Simulation summary

Within BEEF-vdW, AuAsS₂ (Pm) (remark: doubtful) is found to have a hole mass (harmonic mean over directions) of 1.095 m_e. Within SevenNet-l3i5 (machine-learned potential), CuCdScS₃ (Cm) (lattice parameters set to CuCdGaS₃ values) (remark: without LO-TO splitting) is found to have a highest zone-center phonon frequency of 359 cm⁻¹. Within PET-OMat-S (machine-learned potential), In₂BP₂Sb (P3m1) (remark: without LO-TO splitting) is found to have a highest zone-center phonon frequency of 503 cm⁻¹. Pb3Sn3S2Se4 (P-3m1) (+1.5% uniaxial strain along [1-100]) was studied in PET-OMAD-S (machine-learned potential), where its volume equals 26.5 Å³ per atom. Within DFT-PBEsol, WMoVCrC₂ (P4mm) (lattice parameters set to NbMoVCrC₂ values) (remark: without LO-TO splitting) is found to have a highest zone-center phonon frequency of 697 cm⁻¹. HfTiOS (R3m) was studied in HISS, where its volume equals 13.0 Å³ per atom. Within DFT (r2SCAN), Zn₇Sn₃ (C2/m) (remark: doubtful: it relaxed to a cell whose proportions differ from the given one's by over 8%) is found to have a formation energy of 0.16 eV per atom. GaGeSb (R-3m) was studied in HSE03, where its volume equals 27.2 Å³ per atom. Within PBEsol+D3(BJ), Sr₃AlO (Pm-3m) is found to have a formation energy of -1.25 eV per atom. AgAl7 (P4/mmm) was studied in DFT (r2SCAN), where its resistivity at 300 K equals 4.9 μΩ cm. Cu₂CdSiSSe₃ (Cm) was studied in DFT-PBEsol, where its formation energy equals -0.41 eV per atom. Within DFT (r2SCAN), RbYSSe (R3m) (remark: without LO-TO splitting) is found to have a highest zone-center phonon frequency of 256 cm⁻¹. Within DFT (r2SCAN), Cu₆SnWSe₄S₄ (Imm2) (+2.4% biaxial strain in (010), no Poisson relaxation) (remark: without LO-TO splitting) is found to have a highest zone-center phonon frequency of 427 cm⁻¹. Within MACE-MPA-0 (machine-learned potential), GeSn₂C₃ (P3m1) is found to have a bulk modulus of 158 GPa. inverse Heusler Fe₂NiSi was studied in DFT (r2SCAN), where its volume equals 11.1 Å³ per atom. Within EAM (force field), WTaPd₄ (P4/mmm) (remark: doubtful: it relaxed to a cell whose proportions differ from the given one's by over 8%) is found to have a lowest optical phonon at the zone centre (negative if imaginary) of 40.70 cm⁻¹. Within DFT-PBEsol, Sn₃PbO₆ (R3) (remark: doubtful: the cell and its end members may not have kept one structure) is found to have an energy of mixing from Pb2O3 and Sn2O3 in the R-3 structure of 126.2 meV/atom. Within DFT-PBEsol, Cu₆TaVTe₈ (P-4m2) is found to have a hole mass (harmonic mean over directions) of 0.378 m_e, a shear modulus (Hill average) of 22.41 GPa, a Young's modulus (Hill average) of 55.68 GPa, an elastic constant C11 of 66.26 GPa and an elastic constant C12 of 21.12 GPa. Within SevenNet-l3i5 (machine-learned potential), Sn₃Ge₄S₃Se₄ (R3m) is found to have a bulk modulus of 34 GPa. CuCoP (P4/nmm) was studied in DFT (LDA), where its net magnetic moment equals 0.00 μB per atom. Sr₂Pt₃Ge (R-3m) was studied in DFT (r2SCAN), where its theoretical band gap equals 0.00 eV. Within WC, Mg₃Ca (Pm-3m) (lattice parameters set to Mg₃Y values) is found to have a theoretical band gap of 0.00 eV. Within AM05, Zr2Ru (P-3m1) is found to have a density of states within about 0.2 eV of the Fermi level of 1.189 states/eV per atom. Cu₂MgSiO₄ (C2/m) was studied in hybrid DFT (HSE06), where its bulk modulus equals 159 GPa.